DFT results

Slip by 1/2[1-10] on the (111) plane in aluminum antimonide [F-43m] (shuffle plane, n-type with a carrier density of 10×10²⁰ cm⁻³) was studied in LDA on r2SCAN geometries (remark: not checked against measurements), where its unstable stacking fault energy γ_usf with relaxation only normal to the slip plane equals 603 mJ/m².

Within r2SCAN+rVV10, a Cl atom (bonded to Ta, and to Al of the surface; one of 3 alike) of intact adsorbed TaCl5 on bare (0001) surface of α-Al2O3 (surface coverage 0.73 nm⁻²) is found to have an interatomic distance between bonded Cl and Ta atoms of 2.57 Å, an adsorbate–surface Cl–Al bond length of 2.19 Å and a vertical position with respect to the top non-H surface atom prior to adsorption of 2.4 Å.

The etch step (*O)3SiCl + HCl(g) → (*O)2SiCl2 + *OH (HCl breaking the Si-O back bond) on α-cristobalite SiO2(101) with 4.9 single silanols per nm² (1.63 nm² cell) was studied in r2SCAN+rVV10 (remark: so low a frequency is only rough), where its lower limit on the imaginary-mode frequency ν_i at the saddle point equals 57 cm⁻¹.

aqueous-phase scission of the silicon–nitrogen bond in Si(NH2)3-NHCH3 (a molecular model for SiCN) by the HF2⁻ ion (1 M etchant, 3 more waters treated explicitly, associative channel) was studied in ωB97M-V/C-PCM//B3LYP-D4 (remark: this method missed its lab check), where its relative Gibbs energy of the pre-reactive complex (25 °C, separated reactants as zero) equals 29.5 kJ mol⁻¹, its Gibbs free energy change at 25 °C from the separated reactants to transition state 1 (Si-F bond-forming step) equals 46.2 kJ mol⁻¹, its G_rel of the intermediate (adduct, 25 °C, separated reactants as reference) equals -13.2 kJ mol⁻¹, its Gibbs free energy of TS2 (Si–N bond cleavage) relative to the separated reactants at 25 °C equals 5.7 kJ mol⁻¹ and its G(product complex) − G(separated reactants) at 25 °C equals -40.0 kJ mol⁻¹.

Within RPBE on r2SCAN geometries, Ni migration by the vacancy mechanism in ZrN [Fm-3m] (on Zr's site, paired with a vacancy of Zr) (remark: not checked against measurements; activation energies built on it missed their lab check) is found to have an E_m (3D) of 2.43 eV and a highest transition-state energy among the impurity hops, referenced to the ground-state impurity–vacancy complex of 2.43 eV.

Within DFT (r2SCAN), a Zn atom (bonded to 5 O; to 4 O without the defect; 3.89 Å from the defect) at interstitial H (charge -1; as a hydroxyl; nearest metals Zn at 2.4 Å, Zn at 2.5 Å, In at 2.5 Å, In at 2.9 Å and In at 3.3 Å) in amorphous In-Ga-Zn oxide (In:Ga:Zn = 5:1:3) (remark: not checked against measurements; a learned potential made the glass; it may ionize in a larger cell; metals trap two of the electrons, and in HSE06 such forms are almost never as stable as charge +1; includes a lasting rearrangement of the glass; without the cell's charged background, about 0.2 eV higher per unit of positive charge; with the core hole its sign may differ) is found to have a Zn 1s XPS binding energy shift (initial-state approximation) referenced to the mean of all Zn sites in the defect-free film of 0.06 eV and a Zn 1s binding energy shift in the initial-state approximation, relative to the same atom without the defect of -0.17 eV.

A substitutional tin dopant adjacent to interstitial silicon in diamond cubic silicon [Fd-3m] (charge +1, spin 1/2, about Cs symmetry, nucleus: Si with 4 Si at 2.35 to 2.36 Å, 4.5 Å from the atom with the most spin, mean of 2 alike) was studied in hybrid DFT (HSE06) (remark: this charge is never the stable one; the isotropic part lacks core polarization), where its smallest-magnitude principal value of the ²⁹Si hyperfine tensor equals -63.7 MHz, its middle principal silicon-29 HFC value by magnitude equals -64.0 MHz and its largest-magnitude principal value of the ²⁹Si hyperfine tensor equals -71.1 MHz.

the gas-phase dissociative ionization e⁻ + Co(EtCp)2 → Co(EtCp)⁺ + EtCp + 2 e⁻ was studied in r2SCAN-D4//ωB97X-D3(BJ) (remark: not checked against measurements), where its reaction threshold energy from thermochemistry at 0 K equals 10.49 eV.

tetragonal P42/nmc Hf0.5Zr0.5O2 (epitaxially strained to the (101) plane of the polar phase at 0% biaxial strain, in its own lowest-energy orientation, single Hf16Zr16O64 SQS) was studied in r2SCAN+rVV10, where its average Z*_Born(Hf) equals 5.32 e, its average Z*_Born(Zr) equals 5.40 e and its average Z*_Born(O) equals -2.68 e.

Within LC-ωPBE-D3(BJ)/SMD//B3LYP-D4, aqueous-phase Si–O bond scission by HF + H3O⁺ in the SiO2 model cluster Si(OSiH3)(OH)F-OSiH3 (3 additional explicit water molecules, 1 M preassociated etchant, associative pathway) (remark: this method missed its lab check) is found to have a free energy of activation ΔG_act (25 °C, max. rise from reactants or any prior minimum) of 58.9 kJ mol⁻¹ and a log10 of the reaction rate per bond in 1/s from the Eyring equation at 25 °C with the preassociated etchant complex at 1 M of 2.5.

Within rev-vdW-DF2//r2SCAN+rVV10, the reaction [C2H3O2]* + Hf(MeCp)2Me(OMe) → Me* + [C2H3O2]Hf(MeCp)2(OMe) (Hf(MeCp)2Me(OMe) = methoxo(methyl)bis(methylcyclopentadienyl)hafnium) at a full inhibitor layer of acetic acid (bound by AcOH + NH2* → C2H3O2* + NH3; 4.3 per nm²) on amorphous Si3N4 surface with 4.3 NH2 nm⁻² and 4.3 NH nm⁻² (in-plane cell area 1.16 nm²) (remark: not checked against measurements; an unconfirmed saddle; its edge-sharing tetrahedra may be unusually reactive; one patch of a glass that a learned potential made; the slab has a lower form) is found to have an E_TS − E(separated reactants) of 2.18 eV and a surface reaction barrier starting from the adsorbed state of 2.92 eV.

vacancy-compensated Y-doped Pca2₁ ZrO2, Y on 6.25% of cation sites and vacancies on 1.56% of O sites ((111) film, in-plane biaxial strain +1%, a single quasi-random Zr30Y2O63 configuration, best (lowest) unconstrained path found for reversing P in 32 f.u.) was studied in DFT (LDA) (remark: not checked against measurements), where its polarization switching barrier equals 19.7 meV per formula unit.